{"compound": "polar orthorhombic (Pca21) HfO2 with Ca on 6.25% of the cation sites and Ta on 12.5% of the cation sites", "system": "stress-free, one quasi-random Hf26Ta4Ca2O64 cell", "method": "r²SCAN+rVV10", "effective coordination number (ECN) of O": 3.3, "average bond length lav of O [Å]": 2.118}
{"compound": "monoclinic (P21/c) Hf0.5Zr0.5O2 with La on 6.25% of cation sites and H on 3.12% of anion sites", "system": "fully relaxed, single Hf15Zr15La2O62H2 SQS", "method": "r²SCAN+rVV10", "effective coordination number (ECN) of O": 3.4, "average bond length lav of O [Å]": 2.142, "effective coordination number (ECN) of H": 2.8, "average bond length lav of H [Å]": 2.071}
{"compound": "zinc blende Al0.67Sc0.33N with C on 2.08% of the anion sites and O on 2.08% of the anion sites", "system": "stress-free, one quasi-random Al32Sc16CN46O cell", "method": "r²SCAN+rVV10", "effective coordination number (ECN) of O": 3.7, "average bond length lav of O [Å]": 1.979, "effective coordination number (ECN) of C": 4.0, "average bond length lav of C [Å]": 1.957}
{"compound": "charge-compensated Tb-doped tetragonal Hf0.5Zr0.5O2 (P42/nmc) with Tb on 6.25% of cation sites and vacancies on 1.56% of O sites", "system": "fully relaxed, single Hf15Zr15Tb2O63 SQS", "method": "r²SCAN+rVV10", "effective coordination number (ECN) of O": 3.4, "average bond length lav of O [Å]": 2.159}
{"compound": "cubic zinc-blende Zn0.67Mg0.33O with 4.17% of the cations substituted by Ca", "system": "fully relaxed, single Zn30Mg16Ca2O48 SQS", "method": "r²SCAN+rVV10", "effective coordination number (ECN) of O": 3.9, "average bond length lav of O [Å]": 1.973}
{"compound": "(Sc, V):ZrO2, antipolar orthorhombic Pbca, Sc/(all cations) = 3.12%, V/(all cations) = 3.12%", "system": "fully relaxed, single Zr30ScVO64 SQS", "method": "r²SCAN+rVV10", "effective coordination number (ECN) of O": 3.4, "average bond length lav of O [Å]": 2.133}
{"compound": "Hf0.5Zr0.5O2:Be (Pca2₁, 3.12% cation-site substitution, 1.56% of O sites vacant for charge balance)", "system": "epitaxially strained to the (001) plane of the polar phase at -2% biaxial strain, in its own lowest-energy orientation, single Zr16Hf15BeO63 SQS", "method": "r²SCAN+rVV10", "effective coordination number (ECN) of O": 3.2, "average bond length lav of O [Å]": 2.102}
{"compound": "(Mg, Nb):ZrO2, antipolar orthorhombic Pbca, Mg/(all cations) = 3.12%, Nb/(all cations) = 6.25%", "system": "fully relaxed, single Zr29Nb2MgO64 SQS", "method": "r²SCAN+rVV10", "effective coordination number (ECN) of O": 3.4, "average bond length lav of O [Å]": 2.138}
{"compound": "strontium-doped Hf0.5Zr0.5O2, antipolar orthorhombic phase (Pbca), 6.25% of cation sites doped, 3.12% of oxygen sites vacant as compensation", "system": "epitaxially strained to the (001) plane of the polar phase at +2% biaxial strain, in its own lowest-energy orientation, single Hf15Zr15Sr2O62 SQS", "method": "r²SCAN+rVV10", "effective coordination number (ECN) of O": 3.3, "average bond length lav of O [Å]": 2.144}
{"compound": "wurtzite Zn0.67Mg0.33O in which Na replaces 8.33% of the cations and 4.17% of the O sites are left vacant for charge compensation", "system": "fully relaxed, single Zn28Mg16Na4O46 SQS", "method": "r²SCAN+rVV10", "effective coordination number (ECN) of O": 3.9, "average bond length lav of O [Å]": 1.971}
{"compound": "erbium-doped Hf0.5Zr0.5O2, antipolar orthorhombic phase (Pbca), 6.25% of cation sites doped, 1.56% of oxygen sites vacant as compensation", "system": "epitaxially strained to the (001) plane of the polar phase at -2% biaxial strain, in its own lowest-energy orientation, single Hf15Zr15Er2O63 SQS", "method": "r²SCAN+rVV10", "effective coordination number (ECN) of O": 3.4, "average bond length lav of O [Å]": 2.141}
{"compound": "antipolar orthorhombic (Pbca) Hf0.75Zr0.25O2 with Ga on 12.5% of the cation sites and compensating vacancies on 3.12% of the O sites", "system": "stress-free, one quasi-random Hf21Zr7Ga4O62 cell", "method": "r²SCAN+rVV10", "effective coordination number (ECN) of O": 3.4, "average bond length lav of O [Å]": 2.109}
{"compound": "polar Pca2₁ phase of Hf0.5Zr0.5O2 with 6.25 cat.% Al and F on 3.12% of anion sites", "system": "fully relaxed, single Hf15Zr15Al2O62F2 SQS", "method": "r²SCAN+rVV10", "effective coordination number (ECN) of O": 3.3, "average bond length lav of O [Å]": 2.115, "effective coordination number (ECN) of F": 1.9, "average bond length lav of F [Å]": 2.087}
{"compound": "layered hexagonal (held flat) Zn0.67Mg0.33O with Ca on 16.7% of the cation sites", "system": "stress-free, one quasi-random Zn24Mg16Ca8O48 cell", "method": "r²SCAN+rVV10", "effective coordination number (ECN) of O": 4.6, "average bond length lav of O [Å]": 2.069}
{"compound": "magnesium-doped Hf0.5Zr0.5O2, antipolar orthorhombic phase (Pbca), 6.25% of cation sites doped, 3.12% of oxygen sites vacant as compensation", "system": "epitaxially strained to the (001) plane of the polar phase at 0% biaxial strain, in its own lowest-energy orientation, single Hf15Zr15Mg2O62 SQS", "method": "r²SCAN+rVV10", "effective coordination number (ECN) of O": 3.4, "average bond length lav of O [Å]": 2.138}
{"compound": "barium-doped Hf0.5Zr0.5O2, antipolar orthorhombic phase (Pbca), 3.12% of cation sites doped, 1.56% of oxygen sites vacant as compensation", "system": "epitaxially strained to the (001) plane of the polar phase at +3% biaxial strain, in its own lowest-energy orientation, single Zr16Hf15BaO63 SQS", "method": "r²SCAN+rVV10", "effective coordination number (ECN) of O": 3.3, "average bond length lav of O [Å]": 2.153}